Simulation summary

According to r²SCAN, a (101)-oriented tetragonal HfTa2Ge2 surface (space group P4/mbm) (12.5 Å thick film) has a mean distance to the nearest neighbour of 2.632 Å, a distance between the film's outermost nuclei of 12.01 Å and a shortest distance between two atoms of 2.503 Å.
According to r²SCAN, the (110) surface of SrMgLaIn (space group P4mm) (11.1 Å film) has a mean distance to the nearest neighbour of 3.341 Å, a distance between the film's outermost nuclei of 9.234 Å and a shortest distance between two atoms of 3.234 Å.
At the HSE06 level, a (110)-oriented orthorhombic NaBi3O4Br2 surface (space group Amm2) (7.8 Å thick film) shows a mean distance to the nearest neighbour of 2.330 Å, a distance between the film's outermost nuclei of 6.355 Å and a shortest distance between two atoms of 2.050 Å.
At the r²SCAN level, a (110)-oriented tetragonal ordered AgCl0.5Br0.5 surface (space group I-42d) (4.2 Å thick film) shows a mean distance to the nearest neighbour of 2.527 Å, a distance between the film's outermost nuclei of 3.117 Å and a shortest distance between two atoms of 2.465 Å.